DFT results

* cubic EuTiO₃ (Pm3̄m, No. 221): optB86b-vdW spin moment of Eu 6.61 μB
* EuGa2Se4 (Fddd): r2SCAN spin moment of Eu 6.91 μB
* monoclinic K₂EuGeSe₅ (P2₁/c, No. 14): LDA spin moment of Eu 6.68 μB
* monoclinic K₂EuSiSe₅ (P2₁/c, No. 14): optB88-vdW spin moment of Eu 6.76 μB
* trigonal EuMg₂Sb₂ (P3̄m1, No. 164): HSE06 spin moment of Eu 6.97 μB
* Eu3In2P4 (Pnnm): PBEsol spin moment of Eu 6.70 μB
* EuZn2P2 (P-3m1): PBE+D3 spin moment of Eu 6.69 μB
* LiEuPSe4 (Ama2): HSE06 spin moment of Eu 6.92 μB
* rock-salt EuTe: BEEF-vdW spin moment of Eu 6.92 μB; vs observed: ordered moment = 6.94 μB (NaCl type, for Eu, extrapolated to 0 K)
* EuVO4 (I41/amd): RPBE spin moment of Eu 6.07 μB
* monoclinic KEuPSe₄ (P2₁/m, No. 11): r2SCAN spin moment of Eu 6.78 μB
* orthorhombic EuCdGeSe₄ (Ama2, No. 40): PBEsol spin moment of Eu 6.72 μB
* fluorite EuF₂: optB88-vdW spin moment of Eu 6.72 μB
* cubic Eu (Im3̄m, No. 229): LAK spin moment of Eu 7.56 μB; vs observed: Eu (bcc, Im-3m): ordered moment = 5.9 μB (for Eu, neutron diffraction)
* orthorhombic Eu₃Sb₄S₉ (Pnma, No. 62): r²SCAN+rVV10 spin moment of Eu 6.78 μB
* EuMnO3 (Pnma): BLYP spin moment of Eu 6.26 μB, spin moment of Mn 2.83 μB